Simulation summary

HSE06 predicts that tetragonal perovskite ZrSrO3 has a unit-cell parameter a of 5.769 Å, a c-axis lattice parameter of 8.334 Å, a volumetric mass density of 5.432 g/cm^3 and a nearest-neighbor distance averaged over all atoms of 2.193 Å. As measured, it has a = 5.85, c = 8.295 Å (tetragonal, high-temperature form, above 900 C) and a density of 5.3 g/cm³ (tetragonal perovskite, 1173 K, theoretical density).

DD-RSH-CAM gives C8H10ClN3O in P-1, No. 2 (0.5 GPa) a calculated Eg^dir of 5.260 eV.

rev-vdW-DF2 predicts that Pt2TiS3Se3 in P3m1, No. 156 (biaxially strained by -0.8% in the (0001) plane) has a volume per atom of 20.3 Å^3/atom.

PET-OMat-S (machine-learned potential) predicts that GaRhCr3V3 in R3, No. 146 has a VRH shear modulus G of 100.0 GPa, an E_VRH of 256.0 GPa, an elastic stiffness c11 of 322.3 GPa, an elastic stiffness c12 of 126.4 GPa, an elastic stiffness c13 of 133.1 GPa and an elastic stiffness c33 of 312.8 GPa.

HSE06 predicts that ZnBeCu4Ge2Se6Te2 in Pm, No. 6 (biaxially strained by -0.8% in the (001) plane) has a calculated Eg^dir of 0.508 eV.

HSE06+D3 gives urea phase IV (CH4N2O) (0.5 GPa) (remark: doubtful: it relaxed to a cell whose proportions differ from the given one's by over 8%) a calculated Eg^dir of 7.211 eV and a hole effective mass (harmonic mean over directions) of 2.933 m₀.

PET-OMat-S (machine-learned potential) predicts that Ti3SbTe6 in R-3, No. 148 has a lowest optical-branch frequency at the BZ center (negative for an imaginary mode) of 27.37 cm^-1.

r2SCAN gives GaBi2Zr3 in Cmcm, No. 63 a volumetric mass density of 8.805 g/cm^3, a nearest-neighbor distance averaged over all atoms of 2.841 Å, a unit-cell parameter a of 3.804 Å, a length of lattice vector b of 10.64 Å, a c-axis lattice parameter of 14.20 Å and an average distance from the Ga site to its 7 nearest neighbors of 2.866 Å.